| Compound | Space group | Functional | Field gradient Vzz (Al) [×10²¹ V/m²] | Field gradient's asymmetry (Al) | Quadrupole coupling size (Al) [MHz] | Highest NQR line (Al) [MHz] |
|---|---|---|---|---|---|---|
| Bi2AlSe2BrCl4 | P-1 | r²SCAN+rVV10 | 0.93 | 0.60 | 3.31 | 0.936 |